First-principles data

Ti on Si's site near the interface of SiO2 on Si0.75Ge0.25(001) strained to Si, within a-SiO2, 1.3 Å beyond interface 1, first shell of 4 O | HSE (remark: one site in one model; shallow levels aren't counted) | stable charge state q for EF anywhere in the Si0.75Ge0.25 band gap: 0.00 e